Task: estimate the rev-vdW-DF2 result for H loss from cyclo[C(CC)CHCHCCHCH]* to the surface, giving cyclo[C(CC)CCHCCHCH]* + H*, on Ru(101̄1) (remark: this method missed its lab check).
Answer: activation barrier relative to the adsorbed reactant 0.78 eV

Q: What does rev-vdW-DF2 give for the reaction SiF3N(CH3)2* → SiF2N(CH3)2* + F* on Mo/Si-terminated tetragonal MoSi2(110) (remark: this method missed its lab check; DFT didn't follow the whole path)?
A: The activation barrier relative to the adsorbed reactant is 0.39 eV and the apparent activation energy relative to the gas-phase reactant is -0.34 eV.

Q: What does rev-vdW-DF2 give for the reaction OOH* → OH* + O* on Cu(111) (remark: this method missed its lab check)?
A: The activation barrier relative to the adsorbed reactant is 0.01 eV.

Q: What does RPBE//rev-vdW-DF2 give for the loss of one H atom from adsorbed H₂O to the Mo(110) surface, leaving OH* and H*, at a bromine precoverage of 6.2 atoms per nm² (1.12 nm² cell)?
A: The activation barrier relative to the adsorbed reactant is 0.72 eV, the ETS − E(separately adsorbed products) is 1.65 eV and the ETS(covered) − ETS(clean), both relative to the gas phase is 0.29 eV.

Task: estimate the r2SCAN+rVV10//rev-vdW-DF2 result for the reaction CCHCHCH(C)O* → CHCHC* + CCHO* on Ir(211) (remark: the same calculation in rev-vdW-DF2 missed its lab check).
Answer: activation barrier relative to the adsorbed reactant 0.74 eV

Q: What does r2SCAN+rVV10//rev-vdW-DF2 give for the reaction SiHF3* → SiF3* + H* on Si-terminated C49-TiSi2(021) (axes a < c < b) (remark: the same calculation in rev-vdW-DF2 missed its lab check; the saddle is mainly another motion than the bond's breaking)?
A: The activation barrier relative to the adsorbed reactant is 0.19 eV and the apparent activation energy relative to the gas-phase reactant is -0.03 eV.

Task: estimate the RPBE//rev-vdW-DF2 result for the reaction BH2F* → BH2* + F* on Rh(211) (remark: only an estimate, as no saddle converged).
Answer: activation barrier relative to the adsorbed reactant 2.21 eV and apparent activation energy relative to the gas-phase reactant 0.66 eV

Task: estimate the rev-vdW-DF2 result for the surface reaction Co(CH₃N(CH₂)CH₂CH₂N(CH₃)CH₃)Cl₂(ads) → CoCl₂(ads) + CH₃N(CH₂)CH₂CH₂N(CH₃)CH₃(ads) on CoAl(110) with mixed Al/Co termination (remark: this method missed its lab check; the barrier may be too low, as DFT didn't follow the whole path).
Answer: activation barrier relative to the adsorbed reactant 0.77 eV

Task: estimate the r2SCAN+rVV10//rev-vdW-DF2 result for N(CH₃)₂* → CH₃NCH₂* + H* on Al/Ni-terminated NiAl(110) (remark: the same calculation in rev-vdW-DF2 missed its lab check).
Answer: activation barrier relative to the adsorbed reactant 0.73 eV

Q: What does RPBE//rev-vdW-DF2 give for the reaction Co(tmeda)* → Co(CH3N(CH2)CH2CH2N(CH3)CH3)* + H* on Si-terminated CoSi2(111) (tmeda: tetramethylethylenediamine)?
A: The activation barrier relative to the adsorbed reactant is 1.09 eV.

Q: What does r2SCAN+rVV10//rev-vdW-DF2 give for the reaction CH2C(C)CH* → CH2CC* + CH* on Al-terminated RuAl(100) precovered with 1.9 tmm per nm² (1.07 nm² cell, tmm: trimethylenemethane) (remark: the same calculation in rev-vdW-DF2 missed its lab check on clean surfaces' barriers; the barrier may be far too high, as the path may not begin at the reactant's lowest pose)?
A: The activation barrier relative to the adsorbed reactant is 1.19 eV, the ETS − E(separately adsorbed products) is 1.11 eV and the ETS(covered) − ETS(clean), both relative to the gas phase is -0.07 eV.

Task: estimate the rev-vdW-DF2 result for CH₃CH(CH₃)OH* dissociation to CH₃CH(CH₂)OH* + H* at the (110) surface of tungsten (remark: this method missed its lab check).
Answer: activation barrier relative to the adsorbed reactant 0.68 eV and apparent activation energy relative to the gas-phase reactant -0.36 eV